Calculated properties

Calculations on SrSbO2Cl (Cmcm) with r2SCAN yield an rms displacement u_rms of Sr along [100] at T = 298 K of 0.095 Å, an rms displacement of Sr along the b axis at 298 K of 0.099 Å, an rms displacement of Sr along c at 298 K of 0.090 Å, an rms displacement u_rms of Sb along [100] at T = 298 K of 0.089 Å, an rms displacement of Sb along the b axis at 298 K of 0.087 Å and an rms displacement of Sb along c at 298 K of 0.071 Å. With r2SCAN+rVV10, we obtain for Rb2CuBr3 (Pnma) an rms displacement u_rms of Br along [100] at T = 298 K of 0.145 Å, an rms displacement of Br along the b axis at 298 K of 0.157 Å and an rms displacement of Br along c at 298 K of 0.148 Å. Calculations on double perovskite Bi2FeCrO6 with r2SCAN+U yield an rms displacement of Bi along c at 298 K of 0.075 Å, an rms displacement of Bi perpendicular to c at 298 K of 0.083 Å, an rms displacement of Fe along c at 298 K of 0.073 Å, an rms displacement of Fe perpendicular to c at 298 K of 0.072 Å, an rms displacement of Cr along c at 298 K of 0.066 Å and an rms displacement of Cr perpendicular to c at 298 K of 0.062 Å. Calculations on La2S3 (Pnma) with r2SCAN+rVV10 yield an rms displacement u_rms of La along [100] at T = 298 K of 0.085 Å, an rms displacement of La along the b axis at 298 K of 0.075 Å, an rms displacement of La along c at 298 K of 0.083 Å, an rms displacement u_rms of S along [100] at T = 298 K of 0.091 Å, an rms displacement of S along the b axis at 298 K of 0.088 Å and an rms displacement of S along c at 298 K of 0.089 Å. Calculations on LiSmEu2O4 (Pnma) with r2SCAN yield an rms displacement u_rms of Li along [100] at T = 298 K of 0.093 Å, an rms displacement of Li along the b axis at 298 K of 0.103 Å, an rms displacement of Li along c at 298 K of 0.086 Å, an rms displacement u_rms of Sm along [100] at T = 298 K of 0.069 Å, an rms displacement of Sm along the b axis at 298 K of 0.061 Å and an rms displacement of Sm along c at 298 K of 0.066 Å. Calculations on LaSeF (P-6m2) with r2SCAN yield an rms displacement of La along c at 298 K of 0.085 Å, an rms displacement of La perpendicular to c at 298 K of 0.075 Å, an rms displacement of Se along c at 298 K of 0.083 Å, an rms displacement of Se perpendicular to c at 298 K of 0.090 Å, an rms displacement of F along c at 298 K of 0.116 Å and an rms displacement of F perpendicular to c at 298 K of 0.088 Å. With r2SCAN, we obtain for KNa3WO5 (C2/m) an rms displacement u_rms of K along [100] at T = 298 K of 0.125 Å, an rms displacement of K along the b axis at 298 K of 0.132 Å, an rms displacement of K along c at 298 K of 0.119 Å, an rms displacement u_rms of Na along [100] at T = 298 K of 0.123 Å, an rms displacement of Na along the b axis at 298 K of 0.115 Å and an rms displacement of Na along c at 298 K of 0.110 Å. Calculations on CaVP2O7 (P-1) with r2SCAN+U yield an rms displacement u_rms of Ca along [100] at T = 298 K of 0.112 Å, an rms displacement of Ca along the b axis at 298 K of 0.083 Å, an rms displacement of Ca along c at 298 K of 0.102 Å, an rms displacement u_rms of V along [100] at T = 298 K of 0.073 Å, an rms displacement of V along the b axis at 298 K of 0.072 Å and an rms displacement of V along c at 298 K of 0.069 Å. Calculations on Pr2NiO4 (P42/ncm) with r2SCAN+U yield an rms displacement of Pr along c at 298 K of 0.059 Å, an rms displacement of Pr perpendicular to c at 298 K of 0.077 Å, an rms displacement of Ni along c at 298 K of 0.091 Å, an rms displacement of Ni perpendicular to c at 298 K of 0.056 Å, an rms displacement of O along c at 298 K of 0.087 Å and an rms displacement of O perpendicular to c at 298 K of 0.092 Å. Calculations on Fe4O5 (Cmcm) with r2SCAN+U yield an rms displacement u_rms of Fe along [100] at T = 298 K of 0.069 Å, an rms displacement of Fe along the b axis at 298 K of 0.072 Å, an rms displacement of Fe along c at 298 K of 0.074 Å, an rms displacement u_rms of O along [100] at T = 298 K of 0.076 Å, an rms displacement of O along the b axis at 298 K of 0.075 Å and an rms displacement of O along c at 298 K of 0.077 Å. With r2SCAN, we obtain for CaAgTeF (P4/nmm) an rms displacement of Ag along c at 298 K of 0.142 Å, an rms displacement of Ag perpendicular to c at 298 K of 0.136 Å, an rms displacement of Ca along c at 298 K of 0.119 Å, an rms displacement of Ca perpendicular to c at 298 K of 0.103 Å, an rms displacement of Te along c at 298 K of 0.100 Å and an rms displacement of Te perpendicular to c at 298 K of 0.104 Å. Calculations on Ba3BPS7 (Pnma) with r2SCAN+rVV10 yield an rms displacement u_rms of P along [100] at T = 298 K of 0.101 Å, an rms displacement of P along the b axis at 298 K of 0.096 Å, an rms displacement of P along c at 298 K of 0.102 Å, an rms displacement u_rms of S along [100] at T = 298 K of 0.130 Å, an rms displacement of S along the b axis at 298 K of 0.121 Å and an rms displacement of S along c at 298 K of 0.121 Å. Calculations on Cu2HgSiSe4 (I-42m) with r2SCAN yield an rms displacement of Se along c at 298 K of 0.106 Å and an rms displacement of Se perpendicular to c at 298 K of 0.102 Å. With r2SCAN+rVV10, we obtain for Ba2Sr2As2O (I4/mmm) an rms displacement of Ba along c at 298 K of 0.104 Å, an rms displacement of Ba perpendicular to c at 298 K of 0.121 Å, an rms displacement of Sr along c at 298 K of 0.120 Å, an rms displacement of Sr perpendicular to c at 298 K of 0.094 Å, an rms displacement of As along c at 298 K of 0.092 Å and an rms displacement of As perpendicular to c at 298 K of 0.104 Å. Calculations on Cu6GeMoS8 (P63mc) with r2SCAN yield an rms displacement of S along c at 298 K of 0.092 Å and an rms displacement of S perpendicular to c at 298 K of 0.095 Å. With r2SCAN, we obtain for SnB4S7 (Pmn21) an rms displacement u_rms of Sn along [100] at T = 298 K of 0.103 Å, an rms displacement of Sn along the b axis at 298 K of 0.106 Å, an rms displacement of Sn along c at 298 K of 0.114 Å, an rms displacement u_rms of B along [100] at T = 298 K of 0.078 Å, an rms displacement of B along the b axis at 298 K of 0.076 Å and an rms displacement of B along c at 298 K of 0.078 Å.